DFT results

formula, symmetry, system, method, remark, result, observed
trigonal NiAl5, P-3m1, -, MS0, -, density of electronic states g(E) within roughly 0.2 eV on either side of the Fermi level 0.380 states/eV per atom, -
tetragonal HfNb2Si2, P4/mbm, "(100) facet, 6.8 Å film", vdW-DF-C09, -, density of electronic states g(E) within roughly 0.2 eV on either side of the Fermi level 1.073 states/eV per atom, -
CoAg2Al2, R3m, "(11-20) surface, 8.4 Å film", hybrid DFT (HSE06), -, density of electronic states g(E) within roughly 0.2 eV on either side of the Fermi level 0.300 states/eV per atom; near-EF spin polarization 7.34 %; largest on-site spin moment 1.985 μ_B, -
tetragonal SrRhGa3, I4mm, "(100) facet, 10.8 Å film", DFT (r2SCAN), -, density of electronic states g(E) within roughly 0.2 eV on either side of the Fermi level 0.499 states/eV per atom, -
monoclinic Ti2Al5, C2/m, "(100) facet, 17.0 Å film", DFT-PBEsol, -, density of electronic states g(E) within roughly 0.2 eV on either side of the Fermi level 0.726 states/eV per atom, -
In2Se, Cmcm, -, hybrid DFT (HSE06), -, density of electronic states g(E) within roughly 0.2 eV on either side of the Fermi level 0.193 states/eV per atom, -
Zr2TiRh3, Immm, "(001) surface, 14.6 Å film", hybrid DFT (HSE06), -, density of electronic states g(E) within roughly 0.2 eV on either side of the Fermi level 0.363 states/eV per atom, -
LaCu2, -, "(110) film, about 13 Å thick, with Ge for the outermost Cu", vdW-DF-cx, -, density of electronic states g(E) within roughly 0.2 eV on either side of the Fermi level 0.710 states/eV per atom, -
orthorhombic ScCuB, Cmcm, "(100) facet, 5.1 Å film", GAM, doubtful, density of electronic states g(E) within roughly 0.2 eV on either side of the Fermi level 0.599 states/eV per atom, -
Sc6C2Bi3, I4/mmm, "(101) surface, 13.0 Å film", DFT (r2SCAN), -, density of electronic states g(E) within roughly 0.2 eV on either side of the Fermi level 0.462 states/eV per atom, -
tetragonal UCu2Ge2, I4/mmm, "(100) facet, 7.9 Å film", DFT-PBEsol, -, density of electronic states g(E) within roughly 0.2 eV on either side of the Fermi level 1.665 states/eV per atom; near-EF spin polarization 68.38 %; largest on-site spin moment 2.488 μ_B, -
delafossite PdCoO2, R-3m, "(11-20) facet, 4.2 Å film", DFT (LDA), -, density of electronic states g(E) within roughly 0.2 eV on either side of the Fermi level 0.910 states/eV per atom; near-EF spin polarization -43.10 %; largest on-site spin moment 1.475 μ_B, -
trigonal TiNbMo, P3m1, "(11-20) facet, 11.2 Å film", hybrid DFT (HSE06), -, density of electronic states g(E) within roughly 0.2 eV on either side of the Fermi level 0.821 states/eV per atom, -
AuCuZn2, Pmmn, "(100) surface, 11.0 Å film", DFT (r2SCAN), -, density of electronic states g(E) within roughly 0.2 eV on either side of the Fermi level 0.320 states/eV per atom, -
hexagonal LiYbPb, P-6m2, -, hybrid DFT (HSE06), -, density of electronic states g(E) within roughly 0.2 eV on either side of the Fermi level 0.320 states/eV per atom, -
orthorhombic AuAgCu2, Pmmm, "(110) facet, 8.8 Å film", hybrid DFT (HSE06), doubtful, density of electronic states g(E) within roughly 0.2 eV on either side of the Fermi level 0.323 states/eV per atom, -
hexagonal Nb6FeAs2, P-62m, "(10-10) facet, 6.1 Å film", DFT-PBEsol, -, density of electronic states g(E) within roughly 0.2 eV on either side of the Fermi level 0.936 states/eV per atom, -
monoclinic RhAgTe4, P2/m, "(100) facet, 20.5 Å film", hybrid DFT (HSE06), -, density of electronic states g(E) within roughly 0.2 eV on either side of the Fermi level 0.212 states/eV per atom, -
tetragonal Ba2SrFeO6, I4/m, -, DFT (r2SCAN), doubtful, density of electronic states g(E) within roughly 0.2 eV on either side of the Fermi level 0.448 states/eV per atom; near-EF spin polarization -99.97 %; largest on-site spin moment 2.428 μ_B, -
orthorhombic CoNi, Pnma, -, rev-vdW-DF2, -, density of electronic states g(E) within roughly 0.2 eV on either side of the Fermi level 1.042 states/eV per atom; near-EF spin polarization -71.38 %; largest on-site spin moment 1.687 μ_B, "CoNi (Fm-3m): ordered moment 1.8 μB (for Co, neutron diffraction)"
hexagonal Mg4Zn3, P63/m, "(0001) facet, 6.9 Å film", r²SCAN+D3(BJ)-ATM, -, density of electronic states g(E) within roughly 0.2 eV on either side of the Fermi level 0.331 states/eV per atom, -
Ti3RuZn2, -, "(101)-oriented film, about 9 Å thick ({310} on the underlying cubic axes), with Nb for the outermost Ti", DFT (r2SCAN), -, density of electronic states g(E) within roughly 0.2 eV on either side of the Fermi level 0.635 states/eV per atom; near-EF spin polarization -11.86 %; largest on-site spin moment 1.201 μ_B, -
cubic TbHg, Pm-3m, -, PBEsol+SOC, -, density of electronic states g(E) within roughly 0.2 eV on either side of the Fermi level 4.715 states/eV per atom; largest on-site spin moment 5.578 μ_B; maximum absolute m_orb over all atomic sites 1.918 μ_B, -
rhombohedral Ti2PS2, R-3m, "2D sheet, 3 layers", optB88-vdW, -, density of electronic states g(E) within roughly 0.2 eV on either side of the Fermi level 0.493 states/eV per atom, -
trigonal Sc2Pt3Sn, P-3m1, "(10-10) facet, 8.0 Å film", hybrid DFT (HSE06), -, density of electronic states g(E) within roughly 0.2 eV on either side of the Fermi level 0.403 states/eV per atom, -
monoclinic Au2CuSn3, C2/m, "(100) facet, 6.5 Å film", DFT (r2SCAN), -, density of electronic states g(E) within roughly 0.2 eV on either side of the Fermi level 0.420 states/eV per atom, -
tetragonal ScNiAlN, P4/nmm, -, BEEF-vdW, -, density of electronic states g(E) within roughly 0.2 eV on either side of the Fermi level 0.410 states/eV per atom, -
hexagonal Sc3Ru2PdIn3, P-62m, -, DFT (r2SCAN), -, density of electronic states g(E) within roughly 0.2 eV on either side of the Fermi level 0.757 states/eV per atom, -
tetragonal ZrNb4Mn5, P4/mmm, "(101) facet, 11.9 Å film", DFT-PBEsol, -, density of electronic states g(E) within roughly 0.2 eV on either side of the Fermi level 0.618 states/eV per atom; near-EF spin polarization -0.87 %; largest on-site spin moment 3.607 μ_B, -
MgGa2Al2, I4/mmm, "(100) surface, 8.2 Å film", PBEsol+D3, doubtful, density of electronic states g(E) within roughly 0.2 eV on either side of the Fermi level 0.368 states/eV per atom, -
monoclinic RhNbSe2Te2, Pm, "2D sheet, 2 layers", DFT (LDA), -, density of electronic states g(E) within roughly 0.2 eV on either side of the Fermi level 0.167 states/eV per atom, -
hexagonal Au2Cu, P-62m, "(10-10) facet, 13.0 Å film", hybrid DFT (HSE06), -, density of electronic states g(E) within roughly 0.2 eV on either side of the Fermi level 0.224 states/eV per atom, -